Calculated properties

We ran r2SCAN molecular dynamics on the recoil ejection of SiCl from the surface of Si(100)-(2×1), with one H on each dimer atom, then modified (H replaced by Cl: 0.8 per nm²) (kick along the outward normal to the group SiCl as a whole, which has 3 Si-Si bonds to the surface and whose Si lies 1.94 Å below the highest atom, 1.18 nm² cell at 0 K, one trajectory after a recoil of 9.692 eV) and found that its ΔE_pot at 9.64 fs is 0.93 eV, its ΔE_pot at 20.01 fs is 2.66 eV, its ΔE_pot at 33.35 fs is 4.68 eV, its ΔE_pot at 48.57 fs is 5.95 eV, its ΔE_pot at 66.17 fs is 6.70 eV and its ΔE_pot at 88.17 fs is 7.11 eV.